First-principles data

Formula; Symmetry; Case; Functional; Remark; Formation energy [eV per atom]
rhombohedral Mg4Cu2Zn; R-3m; -; HSE06; doubtful: it includes the strain energy of another functional's geometry; 0.0
orthorhombic Co3IrAl2Ga2; Pmmm; -; PBEsol; -; -0.5
orthorhombic Hf5NbRu6; Immm; -; LDA; doubtful: it includes the strain energy of another functional's geometry; -0.7
YTi2Ir2; I4/mmm; -; r2SCAN+SOC; -; -0.9
InGaSb2Se2Te4; Pm; -; rev-vdW-DF2; -; -0.2
monoclinic ScCr2W3; Cm; -; r2SCAN; -; 0.3
tetragonal TaTiMoPt; I4/mmm; -; r2SCAN; -; -0.6
tetragonal V5Cr4Ni; P4/mmm; -; PBEsol; -; -0.1
monoclinic PbMn2Br6; C2/m; 2D form, 1L; SevenNet-0+D3(BJ) (machine-learned potential); -; -1.0
Ti3Ta; Imm2; -; PBEsol; -; 0.1
cubic La3Cu4In4; I-43m; -; r2SCAN; doubtful: it includes the strain energy of another functional's geometry; -0.4
orthorhombic La3AlGa3; Imm2; -; r2SCAN; -; -0.7
monoclinic ordered ZrPtS1.5Se2.5; Pm; -; rev-vdW-DF2; -; -0.9
layered perovskite Sr2Nb2O7; Cmc21; -; r2SCAN; -; -3.3
orthorhombic Nb3W3Mo2; Immm; -; r2SCAN+D3(BJ)-ATM; -; -0.1
rhombohedral Ga4AlN2As3; R3m; -; HSE06; doubtful: it includes the strain energy of another functional's geometry; -0.2